crystal	space group	case	theory	lowest optical-branch frequency at the BZ center (negative for an imaginary mode) [cm⁻¹]
Li₃VTe₄	P4̄3m	-	rev-vdW-DF2	33.34
TaNi2Si2	I4/mmm	on the lattice of HfNi2Si2	r2SCAN	86.30